Computed values

At the rev-vdW-DF2 level, Ta(CH$_{3}$)(NH$_{3}$)Cl$_{2}$ on N-terminated ε-TaN(10$\bar{1}$1) (remark: this method missed its lab check; some starts fell apart, so it may be short-lived) shows a ΔE$_{f}$ (vs. Ta(s), CH$_{4}$(g), HCl(g), NH$_{3}$(g), H$_{2}$(g)) of -4.68 eV.

According to rev-vdW-DF2, the surface reaction CH$_{3}$OH_ads → CH$_{3}$_ads + OH_ads on Mo(110) with a Br precoverage of 6.2 × 10¹⁴ atoms/cm² (in-plane cell area 1.12 nm²) (remark: this method missed its lab check on clean surfaces' barriers; a structure isn't fully relaxed) has an activation energy from the adsorbed reactant of 1.45 eV, an E$_{a}$ of the reverse step, with the products adsorbed apart as the reference of 2.82 eV, a transition-state energy relative to the gas-phase reactant of 0.63 eV and a change in transition-state energy from the clean surface, with both energies relative to the gas of 0.45 eV.